Calculated properties

PBEsol+DMFT predicts that the (10-11) surface of NbMo6 in R-3m (7.6 Å film) has a largest lasting magnetic moment of any d shell in the paramagnetic regime of 0.149 μB, a maximum instantaneous local moment of a d shell of 1.829 μB and a mass enhancement m*/m of 1.130. PBEsol+DMFT gives Au1 Ni1 Pt4 in P4/mmm a largest lasting magnetic moment of any d shell in the paramagnetic regime of 0.378 μB, a maximum instantaneous local moment of a d shell of 1.061 μB and a mass enhancement m*/m of 1.299. PBEsol+DMFT predicts that C substituting for N (site 1 of 7) in Zr2Ti2Cr3N7 in R3m (14.3% C) has a largest lasting magnetic moment of any d shell in the paramagnetic regime of 2.701 μB and a maximum instantaneous local moment of a d shell of 2.969 μB. PBEsol+DMFT predicts that Co7 Nb2 (001) in C2/m (5.8 Å film) has a largest lasting magnetic moment of any d shell in the paramagnetic regime of 0.731 μB, a maximum instantaneous local moment of a d shell of 1.782 μB and a mass enhancement m*/m of 1.904. PBEsol+DMFT predicts that Mn6Ga5Al in Cmmm has a largest lasting magnetic moment of any d shell in the paramagnetic regime of 2.750 μB and a maximum instantaneous local moment of a d shell of 3.105 μB. PBEsol+DMFT gives Fe5 Ni1 Pd2 Pt2 (110) in P4mm (3.7 Å film) a largest lasting magnetic moment of any d shell in the paramagnetic regime of 2.897 μB and a maximum instantaneous local moment of a d shell of 3.012 μB. PBEsol+DMFT gives Ag3 Cu1 F8 in R3̄m a largest lasting magnetic moment of any d shell in the paramagnetic regime of 0.788 μB and a maximum instantaneous local moment of a d shell of 0.971 μB. PBEsol+DMFT predicts that Co2 Ni2 Pt1 (001) in C2/m (12.1 Å film) has a largest lasting magnetic moment of any d shell in the paramagnetic regime of 1.850 μB and a maximum instantaneous local moment of a d shell of 1.968 μB. PBEsol+DMFT predicts that V_Ge[0] in Heusler LiNi₂Ge (32-atom cell) has a largest lasting magnetic moment of any d shell in the paramagnetic regime of 0.105 μB and a maximum instantaneous local moment of a d shell of 0.964 μB. PBEsol+DMFT gives rutile VO₂ a largest lasting magnetic moment of any d shell in the paramagnetic regime of 0.656 μB, a maximum instantaneous local moment of a d shell of 1.573 μB and a mass enhancement m*/m of 2.038. PBEsol+DMFT predicts that Pd1 Pt2 in I4/mmm has a largest lasting magnetic moment of any d shell in the paramagnetic regime of 0.086 μB, a maximum instantaneous local moment of a d shell of 0.769 μB and a mass enhancement m*/m of 1.042. PBEsol+DMFT gives a neutral Hf vacancy (site 2 of 2) in Hf2ZrVSe8 in P2/m (24-atom cell) a largest lasting magnetic moment of any d shell in the paramagnetic regime of 1.267 μB and a maximum instantaneous local moment of a d shell of 2.066 μB.